anatase (TiO₂), Cu incorporated on the Ti sublattice, charge 0, spin 3/2, about C2v symmetry, nucleus: Cu with 6 O at 1.96 to 2.02 Å, part of the defect and with the most spin; HSE (remark: transition-metal guests' couplings missed their lab check; a lower, rearranged state exists; much of the isotropic part may be the PAW potential's error; the orbital term is left out, and may be large); principal ⁶³Cu hyperfine value (smallest in size): -193 MHz; principal ⁶³Cu hyperfine value (middle in size): -197 MHz; principal ⁶³Cu hyperfine value (largest in size): -205 MHz; core-polarization part of the isotropic ⁶³Cu hyperfine coupling: -112 MHz
C (Fd-3m), Cu on C's site, charge -1, spin 1, about C2v symmetry, nucleus: Cu with 8 C at 1.76 to 2.49 Å, part of the defect and with the most spin; HSE (remark: transition-metal guests' couplings missed their lab check; much of the isotropic part may be the PAW potential's error; the orbital term is left out, and may be large); principal ⁶³Cu hyperfine value (smallest in size): -18.4 MHz; principal ⁶³Cu hyperfine value (middle in size): -96.6 MHz; principal ⁶³Cu hyperfine value (largest in size): -220 MHz; core-polarization part of the isotropic ⁶³Cu hyperfine coupling: -50.7 MHz
HfZrO4 (Pc), Cu on Hf's site, polar orthorhombic phase, Hf and Zr in alternate (001) planes, charge +1, spin 2, about C1 symmetry, nucleus: Cu with 6 O at 1.94 to 2.22 Å, part of the defect and with the most spin; HSE (remark: transition-metal guests' couplings missed their lab check; this charge is never the stable one; a lower, rearranged state exists; much of the isotropic part may be the PAW potential's error; the orbital term is left out, and may be large); principal ⁶³Cu hyperfine value (smallest in size): -150 MHz; principal ⁶³Cu hyperfine value (middle in size): -173 MHz; principal ⁶³Cu hyperfine value (largest in size): -186 MHz; core-polarization part of the isotropic ⁶³Cu hyperfine coupling: -78.1 MHz
4H-SiC (P63mc), Cu on Si's site, 4H polytype, charge +1, spin 1, on the hexagonal site of Si, about C1 symmetry, nucleus: Cu with 4 C at 2.00 to 2.02 Å, part of the defect, 2.01 Å from the atom with the most spin; HSE (remark: transition-metal guests' couplings missed their lab check; much of the isotropic part may be the PAW potential's error; the orbital term is left out, and may be large); principal ⁶³Cu hyperfine value (smallest in size): -69.0 MHz; principal ⁶³Cu hyperfine value (middle in size): -134 MHz; principal ⁶³Cu hyperfine value (largest in size): -239 MHz; core-polarization part of the isotropic ⁶³Cu hyperfine coupling: -34.1 MHz
β-Ga₂O₃, Cu incorporated on the Ga sublattice, charge +1, spin 3/2, on the Ga site with 6 O at a mean 2.00 Å, about Cs symmetry, nucleus: Cu with 6 O at 1.94 to 2.03 Å, part of the defect and with the most spin; HSE (remark: transition-metal guests' couplings missed their lab check; much of the isotropic part may be the PAW potential's error; the orbital term is left out, and may be large); principal ⁶³Cu hyperfine value (smallest in size): -197 MHz; principal ⁶³Cu hyperfine value (middle in size): -199 MHz; principal ⁶³Cu hyperfine value (largest in size): -227 MHz; core-polarization part of the isotropic ⁶³Cu hyperfine coupling: -111 MHz
diamond cubic Si (Fd-3m), Cu on Si's site, charge +1, spin 1, about C3v symmetry, nucleus: Cu with 4 Si at 2.35 to 2.42 Å, part of the defect and with the most spin; HSE (remark: transition-metal guests' couplings missed their lab check; the ground state is unsure; much of the isotropic part may be the PAW potential's error; the orbital term is left out, and may be large); principal ⁶³Cu hyperfine value (smallest in size): -24.2 MHz; principal ⁶³Cu hyperfine value (middle in size): -24.2 MHz; principal ⁶³Cu hyperfine value (largest in size): -118 MHz; core-polarization part of the isotropic ⁶³Cu hyperfine coupling: -10.8 MHz
low quartz (SiO₂), pair made of the Cu interstitial and N incorporated on the O sublattice, charge +1, spin 1/2, about C1 symmetry, nucleus: Cu with 1 N at 1.82 Å and 3 O at 1.93 to 2.31 Å, part of the defect and with the most spin; HSE (remark: transition-metal guests' couplings missed their lab check; much of the isotropic part may be the PAW potential's error; the orbital term is left out, and may be large); principal ⁶³Cu hyperfine value (smallest in size): 390 MHz; principal ⁶³Cu hyperfine value (middle in size): 475 MHz; principal ⁶³Cu hyperfine value (largest in size): 1201 MHz; core-polarization part of the isotropic ⁶³Cu hyperfine coupling: -178 MHz
sinoite (Si₂N₂O), Cu incorporated on the Si sublattice, charge 0, spin 3/2, about C1 symmetry, nucleus: Cu with 1 O at 1.81 Å and 3 N at 1.87 to 1.89 Å, part of the defect and with the most spin; HSE (remark: transition-metal guests' couplings missed their lab check; much of the isotropic part may be the PAW potential's error; the orbital term is left out, and may be large); principal ⁶³Cu hyperfine value (smallest in size): -81.2 MHz; principal ⁶³Cu hyperfine value (middle in size): -157 MHz; principal ⁶³Cu hyperfine value (largest in size): -216 MHz; core-polarization part of the isotropic ⁶³Cu hyperfine coupling: -89.4 MHz
monoclinic HfO2 (P21/c), Cu on Hf's site, charge 0, spin 1/2, about C1 symmetry, nucleus: Cu with 4 O at 1.81 to 1.89 Å, part of the defect, 3.06 Å from the atom with the most spin; HSE (remark: transition-metal guests' couplings missed their lab check; a lower, rearranged state exists); principal ⁶³Cu hyperfine value (smallest in size): -0.32 MHz; principal ⁶³Cu hyperfine value (middle in size): -7.13 MHz; principal ⁶³Cu hyperfine value (largest in size): -7.92 MHz; core-polarization part of the isotropic ⁶³Cu hyperfine coupling: 0.31 MHz
rutile GeO2 (P42/mnm), Cu on Ge's site, charge -1, spin 1, about D2h symmetry, nucleus: Cu with 6 O at 1.94 to 1.96 Å, part of the defect and with the most spin; HSE (remark: transition-metal guests' couplings missed their lab check; much of the isotropic part may be the PAW potential's error; the orbital term is left out, and may be large); principal ⁶³Cu hyperfine value (smallest in size): -257 MHz; principal ⁶³Cu hyperfine value (middle in size): -261 MHz; principal ⁶³Cu hyperfine value (largest in size): -304 MHz; core-polarization part of the isotropic ⁶³Cu hyperfine coupling: -173 MHz